{"formula": "Σ3 (112)[1-10] symmetric tilt CSL boundary in CsCl-type RhAl with Al substituted by Ag", "case": "Al-site substitution at the loosest site, GB area per solute 0.87 nm²", "xc": "r2SCAN", "remark": "not checked against measurements", "segregation energy from a substitutional site in bulk RhAl (negative if bound) [eV]": 0.03}